First-principles data

PET-OMat-S (machine-learned potential) gives HfWO5 (Pm) (remark: without LO-TO splitting) a highest Γ-point phonon frequency of 856 cm^-1.
PET-OMat-S (machine-learned potential) gives Ge2Bi2Te5 (Cm) (remark: without LO-TO splitting) a highest Γ-point phonon frequency of 167 cm^-1.